dissociation of adsorbed RuCl2(CO)3 into adsorbed RuCl(CO)3 and Cl on CO-precovered Ru(0001) (7.9 CO per nm²), 1.02 nm² of surface per periodic cell; rev-vdW-DF2 (remark: this method missed its lab check on clean surfaces' barriers); barrier height from the adsorbed reactant to the transition state: 0.25 eV; transition-state energy referenced to the vapour-phase reactant: -2.42 eV; coverage-induced shift of the transition-state energy from its clean-surface value, both relative to the gas phase: 2.38 eV
SiHF(a) → SiH(a) + F(a) on the Ir(100) facet; optB88-vdW//rev-vdW-DF2 (remark: the same calculation in rev-vdW-DF2 missed its lab check); barrier height from the adsorbed reactant to the transition state: 1.39 eV
fragmentation of surface-bound CH3C(CH2)N into CH3CN and CH2 adsorbates on Si-terminated CoSi2(111) after preadsorption of 2.7 × 10¹⁴ Co atoms/cm², 1.12 nm² of surface per periodic cell; optB88-vdW//rev-vdW-DF2 (remark: the same calculation in rev-vdW-DF2 missed its lab check on clean surfaces' barriers); barrier height from the adsorbed reactant to the transition state: 1.33 eV; reverse E_a relative to isolated adsorbed products: 0.71 eV; coverage-induced shift of the transition-state energy from its clean-surface value, both relative to the gas phase: -0.19 eV
cyclo[CH2CH2CH2CH2CH2](ads) → cyclo[CH2CH2CH2CH2CH](ads) + H(ads) on Mo/Si-terminated MoSi2(110) (tetragonal phase); rev-vdW-DF2 (remark: this method missed its lab check); barrier height from the adsorbed reactant to the transition state: 0.97 eV; transition-state energy referenced to the vapour-phase reactant: 0.34 eV
elementary step Cu(CH3C(CH2)CH3)* -> Cu* + CH3C(CH2)CH3* over Al/Cu-terminated η2-CuAl(001), axis setting b < c < a; optB88-vdW//rev-vdW-DF2 (remark: the same calculation in rev-vdW-DF2 missed its lab check); barrier height from the adsorbed reactant to the transition state: 0.92 eV
CHCHO(a) → CHCO(a) + H(a) on the Rh(100) facet; r2SCAN+rVV10//rev-vdW-DF2 (remark: the same calculation in rev-vdW-DF2 missed its lab check); barrier height from the adsorbed reactant to the transition state: 0.67 eV
the reaction MoI4* → MoI3* + I* on Mo(110) precovered with 14.3 Al per nm², 1.12 nm² cell; optB88-vdW//rev-vdW-DF2 (remark: the same calculation in rev-vdW-DF2 missed its lab check on clean surfaces' barriers); barrier height from the adsorbed reactant to the transition state: 0.25 eV; transition-state energy referenced to the vapour-phase reactant: -4.10 eV
Hf(NH3)I(a) → Hf(NH2)I(a) + H(a) on HfN(100)-Hf/N; RPBE//rev-vdW-DF2 (remark: the barrier may be too low, as DFT didn't follow the whole path); barrier height from the adsorbed reactant to the transition state: 0.48 eV